Q: What does r²SCAN+rVV10 give for the reaction NH3(g) → NH2* + H* (dissociative adsorption) at neighbouring atoms of two dimers in one row (bare Si and bare Si) on bare silicon (001) wafer surface, 2×1 reconstructed (A = 2.36 nm² per surface cell) (remark: the path was followed in a higher electronic state)?
A: The length of the new N-Si bond in the product is 1.72 Å and the length of the new H-Si bond in the product is 1.49 Å.

Q: What does r²SCAN+rVV10 give for the reaction Ta(NtBu)(NMe2)3 → TaC10H27N4* (in which the surface's N-Si bond parts; Ta(NtBu)(NMe2)3 = (tert-butylimido)tris(dimethylamido)tantalum) on amorphous Si3N4 with 4.3 NH2 and 4.3 NH per nm² (1.16 nm² cell) (remark: its edge-sharing tetrahedra may be unusually reactive; one patch of a glass that a learned potential made; other bonds change too; the slab has a lower form)?
A: The length of the new N-Si bond in the product is 1.83 Å.